DFT results

loss of one H atom from adsorbed CH₂CHCHCO to the Ru(0001) surface, leaving CHCHCHCO* and H* by optB88-vdW//rev-vdW-DF2 (remark: the same calculation in rev-vdW-DF2 missed its lab check) => intrinsic activation energy of the surface step, from the adsorbed reactant 0.54 eV, transition-state energy referenced to the vapor-phase reactant -2.63 eV
N₂H₄* → 2 NH₂* on Cp-precovered Mo(110) (1.7 Cp/nm²), 1.75 nm² cell by optB88-vdW//rev-vdW-DF2 (remark: the same calculation in rev-vdW-DF2 missed its lab check on clean surfaces' barriers) => intrinsic activation energy of the surface step, from the adsorbed reactant 0.19 eV, activation energy of the reverse reaction from the separately adsorbed products 3.02 eV